DFT results

According to PBEsol+U, Cd1 S2 Te3 Zn4 (R3m) has a computed energy band gap of 0.60 eV.